Computed values

1. Cd3PbS3Te (P3m1): HSE calculated band gap 1.26 eV